Calculated properties

According to r2SCAN meta-GGA, tetragonal spinel CuMn₂O₄ (along: 1 1 0) has a peak tensile stress σ_max of the ideal crystal of 14.1 GPa and a tensile strain at maximum stress of 16 %. At the r2SCAN+rVV10 level, the (110) facet of P₂O₃F₄ in Pcca, #54 shows a surface energy per unit area of 0.18 J/m2. According to r2SCAN meta-GGA, GdZnAlGe₂ (gadolinium zinc aluminum germanide) in P3m1, #156 has a calculated density of 6.33 g/cc, an energy relative to competing phases of -31 meV atom⁻¹, a crystal binding energy relative to isolated atoms of 3.87 eV per atom and a DOS(E_F) of 0.12 per eV per atom. According to r2SCAN meta-GGA, LiSrCl₃ (lithium strontium chloride) in Pnma, #62 has a volume per atom of 22.7 Å³/atom. According to r2SCAN meta-GGA, the (101̄0) facet of hexagonal BaTcO₃ has a surface energy per unit area of 1.38 J/m2. According to r2SCAN meta-GGA, intermetallic Zr₂Ni₂Sn in P4/mbm, #127 has a formation enthalpy of -0.59 eV per atom. According to r2SCAN meta-GGA, Li₃Ca₂SbO₆ in C2/m, #12 has a rigidity modulus of 46 GPa and a tensile modulus of 116 GPa. At the r2SCAN, harmonic level, LiCuO in I4/mmm shows a softest optical mode frequency at the Γ point (r2SCAN, negative for an unstable mode) of 98 1/cm, a highest optical phonon frequency at the Gamma point calculated with r2SCAN without LO/TO splitting of 627 1/cm, a lowest cell-doubling phonon frequency (r2SCAN, negative if imaginary) of 53 1/cm, a wavenumber of the largest imaginary mode at the r²SCAN level (written as negative, 0 if absent) of 0 1/cm, a highest r2SCAN phonon frequency of 676 1/cm and an average phonon frequency ⟨ω⟩ calculated with r2SCAN of 344 1/cm. According to r2SCAN meta-GGA, NbCoSi in Pnma has a calculated density of 7.55 g/cc, a crystal binding energy relative to isolated atoms of 5.97 eV per atom and a DOS(E_F) of 0.251 per eV per atom. According to G0W0@r2SCAN (with r2SCAN's spin-orbit coupling added), Cd2ZnTe2Se in Cmc21 has a calculated ΔE_g (direct minus fundamental, SOC-corrected G0W0) of 0.00 eV. According to r2SCAN meta-GGA, KTi₁₂Se₁₆ (potassium titanium selenide) in P1̄, #2 has a rigidity modulus of 42 GPa and a tensile modulus of 99 GPa. According to r2SCAN+rVV10, Ba2MnTe3 in Pnma has a largest atomic magnetic moment of 4.31 Bohr magnetons, a volume magnetization μ_0M of 0.00 T and an E(lowest non-FM order) − E(FM) of -33 meV per magnetic atom. At the r2SCAN+DMFT at 600 K, paramagnetic level, AlRu₂O₆ (aluminum ruthenium oxide) in P321, #150 shows a largest DMFT instantaneous on-site magnetic moment (z component) of 1.95 Bohr magnetons, a maximum persistent local moment μ_loc (one Cartesian component, paramagnetic DMFT) of 1.13 Bohr magnetons and an energy gap from paramagnetic DMFT of 0.0 eV. According to r2SCAN meta-GGA, the (213) facet of Cu₃AsO₄ in I4̄2m, #121 (remark: perhaps lowered by a distortion) has a surface energy per unit area of 0.11 J/m2. According to a search for hops corrected in HSE06 (with a learned potential, which alone relaxed some or all structures), Ca₂Zr₃O₈ (calcium zirconium oxide) in C2/m, #12 (ion: Ca, by: vacancy, directions: 1) has a Ca vacancy migration barrier along the lowest-energy path (HSE06) of 1.22 eV. At the r2SCAN+rVV10 level, the (0001) surface of KNbS2 in P63/mmc (remark: may be polar) shows a surface energy per unit area of 1.33 J/m2. At the r2SCAN meta-GGA level, intermetallic Mn₅Al in P3̄m1, #164 shows an incompressibility of 79 GPa. According to r2SCAN+rVV10, the (213) surface of chalcopyrite ZnGeP2 in I-42d has a surface energy per unit area of 1.15 J/m2. At the r2SCAN+DMFT at 600 K with a fixed double counting, paramagnetic level, Ti₈C₅ (titanium carbide) in R3̄m, #166 shows an energy gap from paramagnetic DMFT of 0.0 eV, a DMFT mass enhancement 1/Z of 1.13, a Sommerfeld parameter γ per f.u. in dynamical mean-field theory (DMFT) of 6.9 mJ/(mol K²), a largest DMFT instantaneous on-site magnetic moment (z component) of 1.54 Bohr magnetons and a maximum persistent local moment μ_loc (one Cartesian component, paramagnetic DMFT) of 0.08 Bohr magnetons. According to DFT (PBEsol), ZrTi₂H₄ (zirconium titanium hydride) in Fd3̄m, #227 has a rigidity modulus of 69 GPa and a tensile modulus of 179 GPa. At the r2SCAN+rVV10 level, intermetallic Gd₂Rh₂Hg in P4/mbm, #127 (remark: the magnetic order is undecided) shows a largest atomic magnetic moment of 7.02 Bohr magnetons, a volume magnetization μ_0M of 0.00 T, a spin polarization ratio at the Fermi energy (absolute value) of 0.00 % and an E(lowest non-FM order) − E(FM) of -2 meV per magnetic atom. According to r2SCAN meta-GGA, ScFe6Ga6 in Immm has a calculated density of 7.37 g/cc, an energy relative to competing phases of -24 meV atom⁻¹, a crystal binding energy relative to isolated atoms of 4.05 eV per atom and a DOS(E_F) of 0.40 per eV per atom. According to AFQMC on cohesion (with the RPA's size correction), AgCuHgSiS₄ in I4̄, #82 has an AFQMC cohesive energy of 3.45 eV per atom and a correlation fraction of the cohesive energy (E_coh^corr/E_coh) of 48 %. At the r2SCAN, at 300 K with vibrations level, LaMn4Si2 in Cmmm shows an equilibrium volume at 300 K (r2SCAN + phonons) of 17.94 Å³/atom.